- aluminium nitride (AlN), complex formed by a vacancy on the N sublattice and a Si-for-Al substitution (V_N–Si_Al), charge -1, spin 1/2, about Cs symmetry, nucleus: N with 4 Al at 1.86 to 1.93 Å, 3.52 Å from the atom with the most spin, mean of 2 alike: r2SCAN on HSE06 geometries (remark: in a test radical the isotropic part was over 25% off the all-electron value) ¹⁴N Fermi contact hyperfine constant 28.1 MHz, ¹⁴N anisotropic hyperfine constant b (A∥ = a + 2b) 2.47 MHz